ZrTi4N5 (R-3m), +1% uniaxial strain parallel to [0001] by PBEsol -> mean transverse strain -0.283 %
AuCuSn2 (P-3m1), -3% uniaxial strain parallel to [1-100] by PBE -> mean transverse strain 1.211 %
Fe8PtNi3 (P-3m1), -0.75% uniaxial strain parallel to [0001] by PBEsol -> mean transverse strain 0.210 %
CuGaPCl (R3m), +1.5% uniaxial strain parallel to [0001] by PBE -> mean transverse strain -0.261 %
wurtzite AlN (P63mc), +1% uniaxial strain along [11-20] by PBEsol -> mean transverse strain -0.261 %
ScGaAl2O6 (R3), +1% uniaxial strain parallel to [0001] by PBEsol -> mean transverse strain -0.197 %
chalcopyrite beryllium silicon nitride, +1.2% uniaxial strain parallel to [001] by PBE -> mean transverse strain -0.349 %
NiGa2O4 (R3m), +0.75% uniaxial strain along [0001] by PBE -> mean transverse strain -0.195 %
HfZrSi2O8 (I-4m2), +1% uniaxial strain parallel to [001] by PBE -> mean transverse strain -0.309 %
CoFeNi2 (P4mm), +1% uniaxial strain parallel to [001] by PBE -> mean transverse strain -0.337 %
kesterite-type MgCu2SnS4, -0.75% uniaxial strain parallel to [001] by PBEsol -> mean transverse strain 0.309 %
δ-molybdenum mononitride (P6_3mc), -3% uniaxial strain parallel to [0001] by r2SCAN -> mean transverse strain 1.096 %
glaserite-type K3NaSe2O8 (P-3m1), +3% uniaxial strain parallel to [1-100] by r2SCAN -> mean transverse strain -0.609 %
Mg8S7Se (P3m1), +1% uniaxial strain along [1-100] by PBE -> mean transverse strain -0.334 %
GaBP2 (P3m1), -2% uniaxial strain parallel to [0001] by PBE -> mean transverse strain 0.304 %
Rb4AgFeF8 (C2/m), -1% uniaxial strain along [010] by PBEsol (remark: not the ground state) -> mean transverse strain 0.249 %